Computed values

r²SCAN predicts that the (10-11) surface of Nb6Mn7 (R-3m) (12.4 Å film) (remark: doubtful) has a work function of 4.12 eV. vdW-DF3-opt1 gives the (1 1 0) surface of intermetallic RhPdZnGa (No. 216) (thickness t = 8.5 Å) a work function of 5.08 eV. HSE predicts that a (010) film of Y3FeAg (about 8 Å thick (on the ordered crystal's own axes), with Au for the outermost Ag) (remark: doubtful) has a work function of 2.86 eV. LDA gives the (1 0 1) surface of intermetallic Y5PtZn4 (No. 123) (thickness t = 13.8 Å) a work function of 2.79 eV. TASK gives I at the S position (next to 2 Mo and 1 Ta) in a sheet of TaMoS2Se2 (1-in-12 replacement) (remark: doubtful) a work function of 5.51 eV. r2SCAN+SOC predicts that the (0 0 1) surface of LaPtGe2 (lanthanum platinum germanide) (No. 63) (thickness t = 8.8 Å) has a work function of 3.89 eV. GGA-PBEsol predicts that the (1 1 0) surface of intermetallic Nb3W2Mo (No. 99) (thickness t = 4.5 Å) has a work function of 4.51 eV. GGA-PBEsol predicts that the (0 1 0) surface of Nb2IrPdSi2 (niobium iridium palladium silicide) (No. 26) (thickness t = 14.6 Å) has a work function of 4.52 eV.